Within LAK on r2SCAN geometries, an O atom (bonded to 4 In; 2.72 Å from the defect) at an O vacancy holding one H (charge +1; as H on metal; the missing O was bonded to 3 In; nearest metals In at 1.9 Å, In at 2.1 Å, In at 2.3 Å, In at 3.1 Å and Ga at 3.3 Å) in amorphous In-Ga-Zn oxide (In:Ga:Zn = 2:1:1) (remark: such values missed their lab check; a learned potential made the glass; the sign means little, as η is near 1) is found to have a quadrupole coupling C_Q of ¹⁷O of -3.15 MHz.
An O atom (bonded to 1 In and 2 Ga; 3.13 Å from the defect) at an O vacancy holding one H (charge -1; as H on metal; the missing O was bonded to 1 In and 2 Ga; nearest metals Ga at 1.3 Å, Ga at 2.0 Å, In at 2.2 Å, Ga at 3.5 Å and Ga at 3.6 Å) in amorphous In-Ga oxide (In:Ga = 1:5) was studied in LAK on r2SCAN geometries (remark: such values missed their lab check; a learned potential made the glass; metals trap two of the electrons, and in HSE06 such forms are almost never as stable as charge +1), where its quadrupole coupling C_Q of ¹⁷O equals 5.80 MHz.
An O atom (bonded to 2 Ga and 1 Zn; 3.79 Å from the defect) at interstitial H (charge -1; as a hydroxyl; nearest metals Ga at 2.3 Å, Ga at 2.4 Å, Ga at 2.6 Å, Zn at 2.7 Å and Ga at 3.1 Å) in amorphous ternary oxide containing gallium and zinc in a mole ratio of 5 to 1 was studied in HSE06 on r2SCAN geometries (remark: such values missed their lab check; a learned potential made the glass; metals trap two of the electrons), where its quadrupole coupling C_Q of ¹⁷O equals 3.69 MHz.
An O atom (bonded to 4 Zn; 3.19 Å from the defect) at an O vacancy (charge +2; the missing O was bonded to 1 In and 3 Zn; nearest metals Zn at 2.2 Å, Zn at 2.4 Å, Zn at 2.4 Å, In at 2.6 Å and Zn at 3.1 Å) in amorphous ternary oxide containing indium and zinc in a mole ratio of 1 to 3 was studied in LAK on r2SCAN geometries (remark: such values missed their lab check; a learned potential made the glass), where its quadrupole coupling C_Q of ¹⁷O equals 2.94 MHz.
An O atom (neighbours Zn at 1.84 Å (which has 4 O), Ga at 1.96 Å (4 O), In at 2.11 Å (5 O), Zn at 2.16 Å (5 O); 2.35 Å from the defect) at interstitial H (charge -1; as H on metal; nearest metals Ga at 1.8 Å, In at 2.1 Å, Ga at 2.5 Å, Zn at 2.6 Å and Ga at 2.6 Å) in amorphous phase of In-Ga-Zn-O with 1:3:2 cation stoichiometry was studied in LAK on r2SCAN geometries (remark: such values missed their lab check; a learned potential made the glass; usually not the lowest form at this charge), where its quadrupole coupling C_Q of ¹⁷O equals 2.43 MHz and its field-gradient asymmetry η equals 0.57.
Within DFT (r2SCAN), an O atom (bonded to 3 In; to 2 In and 1 Ga without the defect; 3.07 Å from the defect) at interstitial H (charge -1; as a hydroxyl; nearest metals Ga at 2.3 Å, Ga at 2.5 Å, In at 2.5 Å, In at 3.2 Å and In at 3.2 Å) in amorphous ternary oxide containing indium and gallium in a mole ratio of 1 to 1 (remark: such values missed their lab check; a learned potential made the glass; metals trap two of the electrons, and in HSE06 such forms are almost never as stable as charge +1; includes a lasting rearrangement of the glass) is found to have a quadrupole coupling C_Q of ¹⁷O of 2.44 MHz and a field-gradient asymmetry η of 0.37.
An O atom (bonded to 3 Ga at 1.90 to 1.92 Å) in a-Ga2O3 (pristine, quenched model 5) was studied in LAK on r2SCAN geometries (remark: such values missed their lab check; a learned potential made the glass), where its quadrupole coupling C_Q of ¹⁷O equals 4.80 MHz.
Within HSE06 on r2SCAN geometries, an O atom (bonded to 4 Zn; 3.72 Å from the defect) at an O vacancy (charge +2; the missing O was bonded to 2 Ga and 1 Zn; nearest metals Zn at 2.6 Å, Ga at 2.9 Å, Ga at 3.0 Å, Zn at 3.1 Å and Zn at 3.2 Å) in amorphous In-Ga-Zn oxide (In:Ga:Zn = 1:1:2) (remark: such values missed their lab check; a learned potential made the glass; includes a lasting rearrangement of the glass) is found to have a quadrupole coupling C_Q of ¹⁷O of -2.70 MHz.
Within LAK on r2SCAN geometries, an O atom (bonded to 3 In and 1 Zn at 2.07 to 2.26 Å) in amorphous phase of In-Ga-Zn-O with 5:1:3 cation stoichiometry (pristine, quenched model 6) (remark: such values missed their lab check; a learned potential made the glass) is found to have a quadrupole coupling C_Q of ¹⁷O of 2.10 MHz.
An O atom (bonded to 1 In and 4 Zn; 1.98 Å from the defect) at interstitial H (charge +1; as a hydroxyl; nearest metals Zn at 2.4 Å, Zn at 2.5 Å, Zn at 2.5 Å, In at 2.6 Å and Zn at 2.6 Å) in amorphous ternary oxide containing indium and zinc in a mole ratio of 1 to 2 was studied in HSE06 on r2SCAN geometries (remark: such values missed their lab check; a learned potential made the glass; the sign means little, as η is near 1), where its quadrupole coupling C_Q of ¹⁷O equals 1.34 MHz.
Within LAK on r2SCAN geometries, an O atom (bonded to 3 In and 1 Ga; to 3 In without the defect; 3.11 Å from the defect) at interstitial H (charge -1; as a hydroxyl; nearest metals Zn at 2.5 Å, In at 2.5 Å, Zn at 2.5 Å, Zn at 2.6 Å and In at 2.7 Å) in amorphous phase of In-Ga-Zn-O with 2:1:3 cation stoichiometry (remark: such values missed their lab check; a learned potential made the glass; it may ionize in a larger cell; metals trap two of the electrons, and in HSE06 such forms are almost never as stable as charge +1) is found to have a quadrupole coupling C_Q of ¹⁷O of -2.00 MHz.
An O atom (bonded to 1 In, 1 Ga and 1 Zn; 2.50 Å from the defect) at an O vacancy with one H 2.2 Å away (charge -1; as H on metal; the missing O was bonded to 2 In and 2 Ga; the metals nearest to the vacant site are In at 1.5 Å, Zn at 1.7 Å, In at 2.3 Å, Ga at 2.8 Å and Ga at 3.7 Å) in amorphous phase of In-Ga-Zn-O with 4:2:3 cation stoichiometry was studied in DFT (r2SCAN) (remark: such values missed their lab check; a learned potential made the glass; metals trap two of the electrons, and in HSE06 such forms are almost never as stable as charge +1), where its quadrupole coupling C_Q of ¹⁷O equals 6.03 MHz and its field-gradient asymmetry η equals 0.09.